First-principles data

[DD-PBE0 on r2SCAN+rVV10 geometries] Ruddlesden-Popper Sr4Zr3O10, (001) film at +2% biaxial strain, space group P21/c (remark: not checked against measurements; the Ruddlesden-Popper cell can't hold tilts that may lower it): theoretical Eg = 5.6 eV